First-principles data

| formula | space group | case | method | surface energy γ [J/m²] |
|---|---|---|---|---|
| F₆FeY | C2/m, monoclinic | (100) slab, slab thickness = 5.2 Å | SevenNet-0 (machine-learned potential) | 0.70 |
| Ti2PtAgAl2 | P-6m2 | (11-20) surface, 8.8 Å film | PET-OMat-S (machine-learned potential) | 1.52 |